Calculated properties

Q: What does HSE06 with spin–orbit coupling give for the interface of SiGe (Ge content 75%) with Ge, coherently strained to (110)-oriented Si0.25Ge0.75?
A: The ΔE_c (Ge relative to Si0.25Ge0.75) is -0.039 eV, the ΔE_v (Si0.25Ge0.75 relative to Ge) is -0.258 eV, the theoretical bandgap of Si0.25Ge0.75 is 0.943 eV and the theoretical bandgap of Ge is 0.646 eV.

Task: estimate the a dielectric-dependent hybrid with spin–orbit coupling result for PbSnO3/BaSn0.5Ti0.5O3 on PbSnO3(001) (remark: this method failed a lab check: barrier for electrons).
Answer: ΔE_c (BaSn0.5Ti0.5O3 relative to PbSnO3) 1.014 eV